Calculated properties

gaseous MoOF2, 10 Pa in 100 Pa of N2 by unimolecular rate theory on PBE0-D3(BJ) (remark: the same calculation in ωB97M-V missed its lab check on main-group rates) → lg(k_upper / s⁻¹) at 100 °C, one-step unimolecular decomposition, sum over channels -59.4, lg(k_upper / s⁻¹) at 200 °C, one-step unimolecular decomposition, sum over channels -44.1, lg(k_upper / s⁻¹) at 300 °C, one-step unimolecular decomposition, sum over channels -34.2, lg(k_upper / s⁻¹) at 400 °C, one-step unimolecular decomposition, sum over channels -27.3
TiN [Fm-3m, no. 225], under a constant hydrostatic pressure of 4 GPa, in tension along [111], other stresses relaxed, stress and strain counted from the hydrostatic state by DFT-r2SCAN (remark: past the first instability in r2SCAN) → strain perpendicular to both the pulling direction and [1-10] at 47.5% axial extension -5.3 %
wurtzite AlN with Li on 4.17% of the cation sites and Ti on 8.33% of the cation sites, stress-free, one quasi-random Al42Ti4Li2N48 cell by r²SCAN+rVV10 → mass density ρ 3.300 g/cc, effective polar phonon frequency perpendicular to c 655 1/cm, effective IR-active phonon frequency for E ∥ c 584 1/cm
aqueous equilibrium [SiO2(C2H3O2)(OH)]²⁻ + C2H4O2 + H2O ⇌ [Si(C2H3O2)2(OH)4]²⁻, ligand, in any protonation state: acetate by PBE0-D3(BJ)/SMD//B3LYP-D4 with 12 explicit outer waters (remark: not checked against measurements, and ωB97M-V/SMD's mean absolute error on binding constants is 1.8 log units) → decadic logarithm of K_eq at 25 °C -5.8
an isolated pair of neutral Br and Sb atoms, lowest electronic state found by scalar-relativistic r²SCAN → E(next) − E(lowest) for the electron configurations found at R = 0.3 Å 0.98 eV, E(next) − E(lowest) for the electron configurations found at R = 0.35 Å 0.04 eV, E(next) − E(lowest) for the electron configurations found at R = 0.4 Å 0.13 eV, E(next) − E(lowest) for the electron configurations found at R = 0.6 Å 0.14 eV, E(next) − E(lowest) for the electron configurations found at R = 0.7 Å 0.82 eV
Au cluster with 2 atoms on θ-TaN(0001), the next N sites being fully occupied by NH, lowest heaped or upright form by DFT-PBEsol (remark: an idealized termination) → minimum Au–Au distance within the cluster 2.48 Å, distance to the nearest surface N atom 2.13 Å, Σq_Bader over the cluster atoms -0.23 e, cluster net spin magnetic moment from Hirshfeld analysis 0.0 Bohr magnetons, E_adh, frozen free-cluster reference (positive = bound) 1.22 eV
wurtzite ZnO [P63mc], Ir on Zn's site, charge +3, atom: O with 1 Ir at 1.88 Å and 3 Zn at 2.11 to 2.18 Å, 1.9 Å from the defect by r²SCAN ΔSCF (remark: such values missed their lab check; less sure, as charge may have moved towards the hole) → O 1s core-level shift relative to the perfect crystal 2.42 eV, screening contribution to the O 1s binding-energy shift with respect to the pristine crystal -0.70 eV
single gas-phase pair of neutral Zr and Pd atoms, lowest electronic state found, head-on collision, by centre-of-mass energy by scalar-relativistic MP2 (remark: not checked against measurements) → r_min at 1 eV 1.733 Å, r_min at 3 eV 1.673 Å, r_min at 10 eV 1.543 Å, r_min at 30 eV 1.366 Å, r_min at 100 eV 1.128 Å, r_min at 300 eV 0.910 Å